Calculated properties

PBE+D3(BJ) gives ordered CdSe0.5Te0.5 (P-4m2, no. 115) a reciprocal of the direction-averaged inverse hole effective mass of 0.128 m_0.
GLLB-SC gives ordered Hf0.5Zr0.5Cl4 (P2, no. 3) (superlattice period 1 + 1) (remark: doubtful) a reciprocal of the direction-averaged inverse hole effective mass of 1.991 m_0.
PBEsol predicts that Ca4AsPO (I4mm) (3 + 3 superlattice) has a reciprocal of the direction-averaged inverse hole effective mass of 0.368 m_0.
PBEsol gives rhombohedral BiAlO3 (R3c) a reciprocal of the direction-averaged inverse hole effective mass of 1.562 m_0.
PBE predicts that ordered AlSb0.5As0.5 (P-4m2, no. 115) (superlattice period 1 + 1) has a reciprocal of the direction-averaged inverse hole effective mass of 0.177 m_0, a G_Hill of 33.41 GPa, a modulus of elasticity (Hill average) of 83.85 GPa, a ν_VRH of 0.255, a HV (empirical estimate) of 5.045 GPa and a longitudinal wave speed cL in a polycrystal of 5.111 km s⁻¹.
r2SCAN gives ordered Li3OBr0.5Cl0.5 (P4/mmm, no. 123) (superlattice period 1 + 1) (remark: doubtful) a reciprocal of the direction-averaged inverse hole effective mass of 1.163 m_0.
LDA predicts that Ag1 Al2 Cu1 Se4 (I-4, no. 82) (superlattice period 1 + 1) has a reciprocal of the direction-averaged inverse hole effective mass of 0.331 m_0.
GLLB-SC gives Ba1 O6 Pb1 Ti2 (Pmm2, no. 25) (superlattice period 1 + 1) a reciprocal of the direction-averaged inverse hole effective mass of 0.742 m_0.
LDA gives Ba1 O6 Sn1 Sr1 Ti1 (P4mm, no. 99) (superlattice period 1 + 1) (remark: doubtful) a reciprocal of the direction-averaged inverse hole effective mass of 1.095 m_0.
LDA gives ordered Mg0.25Zn0.25Cd0.5Te (P-4m2, no. 115) (superlattice period 1 + 1) a reciprocal of the direction-averaged inverse hole effective mass of 0.201 m_0.
revPBE gives MgCdS2 (I-42d) a reciprocal of the direction-averaged inverse hole effective mass of 0.551 m_0.
PBE gives ordered Ba0.5Sr0.5TiO3 (P4/mmm, no. 123) (superlattice period 1 + 1) (remark: doubtful) a reciprocal of the direction-averaged inverse hole effective mass of 1.158 m_0.
r2SCAN gives ordered SnTe0.25Se0.25S1.5 (C2, no. 5) (superlattice period 1 + 1) (remark: doubtful) a reciprocal of the direction-averaged inverse hole effective mass of 2.139 m_0.
PBEsol predicts that ordered Al0.5Ga0.5P (P-4m2, no. 115) (superlattice period 3 + 3) has a reciprocal of the direction-averaged inverse hole effective mass of 0.285 m_0.
RPBE predicts that ordered MoS0.5Se1.5 (P3m1, no. 156) has a reciprocal of the direction-averaged inverse hole effective mass of 0.845 m_0.
PBE gives ordered Mo0.5W0.5O3 (Fm-3m, no. 225) (superlattice period 1 + 1) (remark: doubtful: the gap is so narrow that the bands may be inverted) a reciprocal of the direction-averaged inverse hole effective mass of 1.740 m_0.